First-principles data

1. the aqueous cleavage of the Si-O bond of Si(OSiH3)2F-OSiH3 (a cluster model of SiO2) by NH2OH (by its O), 3 further explicit waters, etchant at 1 mol/L, associative path: PBE0-D3(BJ)/SMD//B3LYP-D4 (remark: this method missed its lab check; the change with temperature is unreliable) lg(k/s⁻¹) per bond from Eyring theory at 80 °C and c(etchant) = 1 mol/L -0.4
2. H₃PO₄-assisted aqueous reaction of H2O with the ring cluster Si(NH₂)₂NH(SiH₂NH) (a model of silicon nitride) that breaks the Si–N bond of Si(NH₂)₂-NH, 3 further explicit waters, etchant at 1 mol/L, associative path: LC-ωPBE-D3(BJ)/SMD//B3LYP-D4 (remark: this method missed its lab check; the change with temperature is unreliable; ωB97M-V's Si-N barriers are far below those from measured etch rates) lg(k/s⁻¹) per bond from Eyring theory at 80 °C and c(etchant) = 1 mol/L 10.9, lg(k/s⁻¹) per bond from Eyring theory at 160 °C and c(etchant) = 1 mol/L 9.3
3. aqueous oxidation of the Si-Ge bond of SiH-Ge at a corner of a ten-atom cage cut from silicon and capped with H, as on a (111) face, with Si elsewhere (a cluster model of SiGe) by peracetic acid, 3 further explicit waters, etchant at 1 mol/L, one-step oxidation: r2SCAN-D4/SMD//B3LYP-D4 (remark: this method missed its lab check; the change with temperature is unreliable; ωB97M-V's barriers for Ge and SiGe are far above those from measured etch rates) lg(k/s⁻¹) per bond from Eyring theory at 80 °C and c(etchant) = 1 mol/L -0.5
4. water-induced Si–Ge bond scission in aqueous Si(GeH₃)(SiH₃)(OH)-GeH₃ (a molecular model of SiGe), 3 further explicit waters, in pure water, direct path with no adduct: r2SCAN-D4/SMD//B3LYP-D4 (remark: this method missed its lab check; the change with temperature is unreliable; ωB97M-V's barriers for Ge and SiGe are far above those from measured etch rates) log10 of the pseudo-first-order Eyring rate constant per bond in s⁻¹ at 80 °C in pure water 0.0, log10 of the pseudo-first-order Eyring rate constant per bond in s⁻¹ at 160 °C in pure water 0.7
5. HF₂⁻-mediated Ge–O bond breaking with NH₄⁺ participation in the GeO₂ model compound Ge(OH)₃-OGe(OH)₃ in water, 3 further explicit waters, etchant at 1 mol/L, its parts already together, associative path: ωB97M-V/C-PCM//B3LYP-D4 (remark: this method missed its lab check; the change with temperature is unreliable) base-10 logarithm of the per-bond Eyring rate in s⁻¹ at 80 °C and a pre-associated etchant concentration of 1 mol L⁻¹ 8.5
6. aqueous HF/H₃O⁺ cleavage of the Ge-H bond in GeH₃-H, 3 further explicit waters, etchant at 1 mol/L, its parts already together, direct path with no adduct: PBE0-D3(BJ)/SMD//B3LYP-D4 (remark: this method missed its lab check; the change with temperature is unreliable; ωB97M-V's barriers for Ge and SiGe are far above those from measured etch rates) base-10 logarithm of the per-bond Eyring rate in s⁻¹ at 80 °C and a pre-associated etchant concentration of 1 mol L⁻¹ -7.2
7. cleavage of the W–O bond by HCl in water for the WO₂(OH)-OWO₂OH cluster model of WO₃, 3 further explicit waters, etchant at 1 mol/L, its parts already together, a path on which the metal first binds the new group: ωB97M-V/C-PCM//B3LYP-D4 (remark: this method missed its lab check; the change with temperature is unreliable; the metal has fewer neighbors than in many solids, so may react far more easily than its film; the metal may hold too few waters; ωB97M-V's barriers on metals are below measured ones; forms with a further bridge, which can be much lower, were left out) base-10 logarithm of the per-bond Eyring rate in s⁻¹ at 80 °C and a pre-associated etchant concentration of 1 mol L⁻¹ 5.2
8. aqueous Sn–N bond cleavage by HF and H₃O⁺ in the Sn(OH)₃-NHSn(OH)₃ cluster model of an oxidized tin nitride surface, 3 further explicit waters, etchant at 1 mol/L, its parts already together, a path on which the metal first binds the new group: ωB97M-V/SMD//B3LYP-D4 (remark: this method missed its lab check; the change with temperature is unreliable; the metal has fewer neighbors than in many solids, so may react far more easily than its film; the metal may hold too few waters; ωB97M-V's barriers on metals are below measured ones; forms with a further bridge, which can be much lower, were left out) base-10 logarithm of the per-bond Eyring rate in s⁻¹ at 80 °C and a pre-associated etchant concentration of 1 mol L⁻¹ 0.9
9. F⁻-induced Ti–O bond scission in the TiO₂ model cluster Ti(OH)₃-OTi(OH)₃ in water, 4 further explicit waters, etchant at 1 mol/L, a path on which the metal first binds the new group: LC-ωPBE-D3(BJ)/SMD//B3LYP-D4 (remark: this method missed its lab check; the change with temperature is unreliable; the metal has fewer neighbors than in many solids, so may react far more easily than its film; the metal may hold too few waters; ωB97M-V's barriers on metals are below measured ones; forms with a further bridge, which can be much lower, were left out) lg(k/s⁻¹) per bond from Eyring theory at 80 °C and c(etchant) = 1 mol/L 7.6
10. aqueous-phase reaction of NH₂O⁻ with SiH(SiH₃)(OH)-SiH₃ (Si cluster model) that breaks the Si-Si bond, 3 further explicit waters, etchant at 1 mol/L, associative path: DLPNO-CCSD(T)/CBS//B3LYP-D4 plus ωB97M-V/SMD solvation (remark: this method missed its lab check; the change with temperature is unreliable) lg(k/s⁻¹) per bond from Eyring theory at 80 °C and c(etchant) = 1 mol/L 7.1
11. Si–O bond cleavage of SiH(CH₃)₂–OSiH₃ by HF in aqueous solution (cluster model of a silylated oxide or low-k dielectric film), 3 further explicit waters, etchant at 1 mol/L, associative path: r2SCAN-D4/SMD//B3LYP-D4 (remark: this method missed its lab check; the change with temperature is unreliable) lg(k/s⁻¹) per bond from Eyring theory at 80 °C and c(etchant) = 1 mol/L -0.1
12. the aqueous cleavage of the Si-H bond of Si(SiH3)3-H (a cluster model of silicon) by HF, 4 further explicit waters, etchant at 1 mol/L, associative path: LC-ωPBE-D3(BJ)/SMD//B3LYP-D4 (remark: this method missed its lab check; the change with temperature is unreliable) lg(k/s⁻¹) per bond from Eyring theory at 80 °C and c(etchant) = 1 mol/L -2.9